DFT results

ordered Cs$_{1.5}$Rb$_{0.5}$PtBi$_{2}$ [#38] by PBE0 → computed electronic band gap 1.61 eV
W$_{3}$GaAl$_{3}$Ge$_{2}$ [#5] by N12 → N(E) within ~0.4 eV of E$_{F}$ 0.359 states/eV per atom